DFT results

| Compound | Case | Theory | Remark | Result |
|---|---|---|---|---|
| a-In-Ga-O (cation ratio In:Ga = 1:2) | O atom (bonded to 2 In and 1 Ga; 2.50 Å from the defect) at an O vacancy holding one H (charge -1; as H on metal; the missing O was bonded to 2 In and 1 Ga; nearest metals Ga at 1.5 Å, In at 2.0 Å, In at 2.4 Å, Ga at 3.0 Å and Ga at 3.4 Å) | HSE06 on r2SCAN geometries | such values missed their lab check; a learned potential made the glass; metals trap two of the electrons, and in HSE06 such forms are almost never as stable as charge +1 | ¹⁷O quadrupole coupling C_Q (eQV_zz/h) 6.48 MHz |
| V_O with 2 N substituting for 2 adjacent O, near the amorphous Al₂O₃/amorphous InGaZnO₄ interface | 5.1 Å from interface 1 on the amorphous Al₂O₃ side | r2SCAN | one site in one model; one charge is only metastable; the glass itself may hold the carrier; includes a wider rearrangement of the stack; the same calculation in HSE06 missed its lab check | trap energy ET − EV for the +4/+3 transition, with respect to the a-InGaZnO₄ valence band -0.36 eV |
| amorphous InGaZnO4 of low density (4.75 g/cm³) | O atom (neighbours Ga at 1.84 Å (which has 4 O), Zn at 1.98 Å (4 O), In at 2.11 Å (5 O); 3.14 Å from the defect) at an O vacancy (charge +2; the missing O was bonded to 2 In and 1 Ga; nearest metals In at 2.2 Å, Ga at 2.3 Å, Zn at 2.8 Å and In at 3.3 Å) | LAK on r2SCAN geometries | such values missed their lab check; a learned potential made the glass; includes a lasting rearrangement of the glass | ¹⁷O quadrupole coupling C_Q (eQV_zz/h) 4.25 MHz; EFG asymmetry parameter η 0.09 |
| AlN(101̄0) (clean surface) | Cl atom (bonded to Mo) of intact adsorbed MoO2Cl2, adsorbate coverage of 1.08 per nm² | r2SCAN ΔSCF on r2SCAN+rVV10 geometries | not checked against measurements; partly dissociated, with a bond stretched by over 18%; at best metastable, as a reacted form is lower; less sure, as electrons probably drifted into a level that the hole pulls down | Cl 2p3/2 core-electron binding energy shift (ΔCEBE) relative to Cl bound to Mo in an isolated MoO₂Cl₂ molecule -2.44 eV; final-state effect on the Cl 2p3/2 core-electron binding energy shift from Cl bonded to Mo in gaseous MoO₂Cl₂ -1.54 eV |
| single silicon adatom on the silicon-terminated (211) face of CuAl₂-structured Ta₂Si | topmost atoms moved to the most favorable positions found, as-cut periodicity retained | PBEsol | the same calculation in r2SCAN missed its lab check on pure metals' adatoms; this form of the face wouldn't be stable in equilibrium | migration barrier along [1̄11] 0.98 eV |
| fluorite-type AuAl₂ | - | r2SCAN | not checked against measurements | electron-phonon coupling parameter 0.352; transport electron-phonon coupling constant λtr 0.328; logarithmic average phonon frequency ω_log 19.2 meV |
| first transition state in the aqueous cleavage of the Si-O bond of Si(OH)2F-OSiH3 (a cluster model of SiO2) by water (helped by H2PO4⁻) | 3 further explicit waters, etchant at 1 mol/L, associative path; at this point: Si-O forms | ωB97M-V/SMD//B3LYP-D4 | - | Si-O Wiberg bond order (bond to the leaving group) 0.71; IAO charge on the central Si atom 1.94 e; net atomic charge of the leaving O from IAO population analysis -1.02 e; Wiberg bond index (WBI) for the incipient Si–O bond 0.22 |
| the reaction CH3C(CH)C(CH2)CH2* → CH3C(C)C(CH2)CH2* + H* on Ru(10-15) | - | optB88-vdW//rev-vdW-DF2 | the same calculation in rev-vdW-DF2 missed its lab check | activation energy (Ea) relative to the adsorbed reactant state 0.23 eV |
| OH-terminated amorphous HfO₂ (6.7 OH nm⁻²) | reaction [C5H7O2]* + Hf(OtBu)4 → OtBu* + [C5H7O2]Hf(OtBu)3* (Hf(OtBu)4 = tetrakis(tert-butoxo)hafnium) at a full inhibitor layer of acetylacetone (enol) (bound by Hacac + OH* → C5H7O2* + H2O; 3.3 per nm²), A = 1.19 nm² per cell | HSE06-D3(BJ)//r2SCAN+rVV10 | not checked against measurements; a higher saddle may lie on the way; an unconfirmed saddle; one patch of a glass that a learned potential made | TS energy relative to separated reactants 2.59 eV |
| the gas-phase reaction Hf2I8 → 2 HfI4 | - | rev-vdW-DF2//PBE0-D3(BJ) | not checked against measurements | reaction enthalpy for dissociation at 298 K 9.9 kJ mol⁻¹ |
| YF₃ (010) surface | ligand transfer F* + SiCl2(CH3)2 → Cl* + SiFCl(CH3)2, which hands Cl to a top Y atom (originally bonded to 8 F), surface area of 1.66 nm² per cell | transition-state theory on rev-vdW-DF2//r2SCAN+rVV10 | r2SCAN+rVV10 missed its lab check on barriers; a higher saddle may lie on the way; the saddle covers only a later part of the step | log10 of the reaction rate per free site (s⁻¹) from the gas at 1 Torr and 150 °C -2.2; log10 of the reaction rate per free site (s⁻¹) from the gas at 1 Torr and 250 °C -1.7; log10 of the reaction rate per free site (s⁻¹) from the gas at 1 Torr and 350 °C -1.2; log10 of the rate constant (s⁻¹) from the adsorbed state at 150 °C 4.8; log10 of the rate constant (s⁻¹) from the adsorbed state at 250 °C 6.2; log10 of the rate constant (s⁻¹) from the adsorbed state at 350 °C 7.1 |
| gas-phase reaction MoO2Br2 + cyclo[OSiH2OSiH2OSiH2] → MoO2(OSiH2OSiH2OSiH2Br)Br | second reactant: a molecular model of a siloxane ring of three Si; surface modeled: silica | ωB97M-V//ωB97X-D3(BJ) | - | Eckart tunneling correction factor for the highest transition state at 100 °C 1; Eckart tunneling correction factor for the highest transition state at 200 °C 1; Eckart tunneling correction factor for the highest transition state at 300 °C 1; Eckart tunneling correction factor for the highest transition state at 400 °C 1 |